Computed values

formula  symmetry  system  measured  theory  remark  result
Ge1 Mg2 O6 Zr1  R3  -  -  MACE-MPA-0 (machine-learned potential)  -  modulus of rigidity (Hill average) 79.50 GPa; Young's modulus E in the Hill approximation 202.1 GPa; elastic stiffness coefficient c11 273.0 GPa; elastic stiffness coefficient c12 113.6 GPa; elastic stiffness coefficient c13 79.01 GPa; elastic stiffness coefficient c33 241.8 GPa
Mo2 Si4 Ta3 Zr3  Amm2  -  -  MACE-MPA-0 (machine-learned potential)  -  modulus of rigidity (Hill average) 95.02 GPa; Young's modulus E in the Hill approximation 243.2 GPa; Hill-averaged Poisson ratio 0.280; isotropic aggregate VP 5.786 km s⁻¹; transverse wave speed cT in a polycrystalline solid 3.198 km s⁻¹; elastic-constant Debye temperature TD 415.1 K
Fe1 Mn1 Ni5 Pd1  P4/mmm  -  -  MACE-MPA-0 (machine-learned potential)  -  modulus of rigidity (Hill average) 93.17 GPa; Young's modulus E in the Hill approximation 238.6 GPa; elastic stiffness coefficient c11 260.4 GPa; elastic stiffness coefficient c12 136.3 GPa; elastic stiffness coefficient c13 141.1 GPa; elastic stiffness coefficient c33 271.0 GPa
B2 CoAl  Pm-3m  on the lattice of CoFe  unstrained CoAl (Pm-3m): Young's modulus 300 GPa  EAM (force field)  -  modulus of rigidity (Hill average) 70.94 GPa; Young's modulus E in the Hill approximation 195.5 GPa; elastic stiffness coefficient c11 299.3 GPa; elastic stiffness coefficient c12 249.9 GPa; elastic stiffness coefficient c44 138.7 GPa; Hill-averaged Poisson ratio 0.378
Al2 In1 P3  P3m1  on the lattice of InAl2As3  -  DFT-PBEsol  -  modulus of rigidity (Hill average) 38.24 GPa; Young's modulus E in the Hill approximation 90.52 GPa; elastic stiffness coefficient c11 103.4 GPa; elastic stiffness coefficient c12 22.76 GPa; elastic stiffness coefficient c13 16.18 GPa
ordered GaTe0.5S0.5  R-3m  -  -  MACE-MPA-0 (machine-learned potential)  -  modulus of rigidity (Hill average) 21.79 GPa; Young's modulus E in the Hill approximation 58.54 GPa; elastic stiffness coefficient c11 89.42 GPa; elastic stiffness coefficient c12 52.10 GPa; elastic stiffness coefficient c13 47.83 GPa; elastic stiffness coefficient c33 85.06 GPa
HgZn4S3Se2  Cm  -  -  Stillinger-Weber (force field)  -  modulus of rigidity (Hill average) 27.95 GPa; Young's modulus E in the Hill approximation 74.83 GPa; Hill-averaged Poisson ratio 0.339; isotropic aggregate VP 4.598 km s⁻¹; transverse wave speed cT in a polycrystalline solid 2.272 km s⁻¹; elastic-constant Debye temperature TD 271.1 K
C1 Se1 Ti1 Zn1  R3m  on the lattice of ZnTiCS  -  DFT-PBE  -  modulus of rigidity (Hill average) 24.86 GPa; Young's modulus E in the Hill approximation 67.68 GPa; elastic stiffness coefficient c11 128.9 GPa; elastic stiffness coefficient c12 54.50 GPa; elastic stiffness coefficient c13 50.71 GPa
Ir1 O8 Ta2 Ti1  Imm2  -  -  PET-OMat-S (machine-learned potential)  -  modulus of rigidity (Hill average) 89.65 GPa; Young's modulus E in the Hill approximation 237.1 GPa
C2 N2 Nb1 W3  Pmm2  -  -  PET-MAD-S 1.6 (machine-learned potential)  -  modulus of rigidity (Hill average) 183.0 GPa; Young's modulus E in the Hill approximation 456.1 GPa
In1 Li1 Te2  Fd-3m  -  -  DFT-PBEsol  -  modulus of rigidity (Hill average) 20.96 GPa; Young's modulus E in the Hill approximation 52.71 GPa; energy difference ΔE with respect to the R-3m ordered configuration 0.522 meV atom⁻¹; Hill-averaged Poisson ratio 0.257; isotropic aggregate VP 3.274 km s⁻¹; transverse wave speed cT in a polycrystalline solid 1.872 km s⁻¹
C1 Hf1 N1 Ti3  Amm2  -  -  PET-OMAD-S (machine-learned potential)  -  modulus of rigidity (Hill average) 124.3 GPa; Young's modulus E in the Hill approximation 304.1 GPa; Hill-averaged Poisson ratio 0.223; isotropic aggregate VP 6.914 km s⁻¹; transverse wave speed cT in a polycrystalline solid 4.126 km s⁻¹; elastic-constant Debye temperature TD 575.4 K
Ga6P5As  Cm  -  -  PET-OMAD-S (machine-learned potential)  -  modulus of rigidity (Hill average) 43.97 GPa; Young's modulus E in the Hill approximation 110.5 GPa; Hill-averaged Poisson ratio 0.256; empirical-model Hv 6.640 GPa; isotropic aggregate VP 5.538 km s⁻¹; transverse wave speed cT in a polycrystalline solid 3.171 km s⁻¹
In4P2AsSb  Pm  -  -  DFT-r2SCAN  doubtful  modulus of rigidity (Hill average) 27.45 GPa; Young's modulus E in the Hill approximation 70.98 GPa; Hill-averaged Poisson ratio 0.293; empirical-model Hv 4.146 GPa; isotropic aggregate VP 4.249 km s⁻¹; transverse wave speed cT in a polycrystalline solid 2.301 km s⁻¹
Ca1 Mn1 O4 Sn1  Imma  -  -  MACE-MPA-0 (machine-learned potential)  -  modulus of rigidity (Hill average) 34.26 GPa; Young's modulus E in the Hill approximation 93.90 GPa
Al6 N1 P5  P31m  -  -  GFN1-xTB (tight binding)  -  modulus of rigidity (Hill average) 36.23 GPa; Young's modulus E in the Hill approximation 93.13 GPa; elastic stiffness coefficient c11 124.1 GPa; elastic stiffness coefficient c12 54.05 GPa; elastic stiffness coefficient c13 37.77 GPa; elastic stiffness coefficient c33 143.8 GPa
ordered Sc0.75Al0.25N  P3m1  on the lattice of In3AlN4  -  MACE-MPA-0 (machine-learned potential)  -  modulus of rigidity (Hill average) 47.51 GPa; Young's modulus E in the Hill approximation 121.8 GPa; elastic stiffness coefficient c11 175.3 GPa; elastic stiffness coefficient c12 66.89 GPa; elastic stiffness coefficient c13 60.96 GPa; elastic stiffness coefficient c33 121.9 GPa
ordered Cd0.25Zn0.75O  Amm2  -  -  MACE-MPA-0 (machine-learned potential)  -  modulus of rigidity (Hill average) 32.38 GPa; Young's modulus E in the Hill approximation 88.75 GPa; Hill-averaged Poisson ratio 0.370; isotropic aggregate VP 5.239 km s⁻¹; transverse wave speed cT in a polycrystalline solid 2.376 km s⁻¹; elastic-constant Debye temperature TD 335.1 K
ordered AlP0.25As0.75  Cm  -  -  GFN1-xTB (tight binding)  -  modulus of rigidity (Hill average) 30.57 GPa; Young's modulus E in the Hill approximation 79.77 GPa; Hill-averaged Poisson ratio 0.305; empirical-model Hv 4.615 GPa; isotropic aggregate VP 5.575 km s⁻¹; transverse wave speed cT in a polycrystalline solid 2.953 km s⁻¹
Hf3TaTi4Si8  Pm  -  -  PET-OMat-S (machine-learned potential)  -  modulus of rigidity (Hill average) 92.25 GPa; Young's modulus E in the Hill approximation 230.5 GPa
C2 N3 Zr5  R-3m  -  -  MACE-MPA-0 (machine-learned potential)  -  modulus of rigidity (Hill average) 167.7 GPa; Young's modulus E in the Hill approximation 413.6 GPa; elastic stiffness coefficient c11 478.7 GPa; elastic stiffness coefficient c12 148.2 GPa; elastic stiffness coefficient c13 153.6 GPa; elastic stiffness coefficient c33 454.7 GPa
TlBiTe2  R-3m  -  -  SevenNet-0 (machine-learned potential)  -  modulus of rigidity (Hill average) 12.23 GPa; Young's modulus E in the Hill approximation 31.69 GPa; elastic stiffness coefficient c11 45.66 GPa; elastic stiffness coefficient c12 15.49 GPa; elastic stiffness coefficient c13 20.07 GPa; elastic stiffness coefficient c33 32.34 GPa
InGaAlAs3  P3m1  on the lattice of InGaAlSb3  -  DFT-PBEsol  doubtful  modulus of rigidity (Hill average) 24.05 GPa; Young's modulus E in the Hill approximation 49.62 GPa; elastic stiffness coefficient c11 50.10 GPa; elastic stiffness coefficient c12 3.98 GPa; elastic stiffness coefficient c13 -1.38 GPa; elastic stiffness coefficient c33 56.16 GPa
CdHg5Te6  Pm  -  -  Stillinger-Weber (force field)  -  modulus of rigidity (Hill average) 15.27 GPa; Young's modulus E in the Hill approximation 40.91 GPa; Hill-averaged Poisson ratio 0.339; isotropic aggregate VP 2.852 km s⁻¹; transverse wave speed cT in a polycrystalline solid 1.407 km s⁻¹; elastic-constant Debye temperature TD 145.5 K